DFT results

Formula, Symmetry, Method, Volume [Å³ per atom]
Cd₂SSe₃Zn₂, "R3m, rhombohedral", LDA+U, 23
Ba₂HfS₄, "I4/mmm, tetragonal", PBE0, 27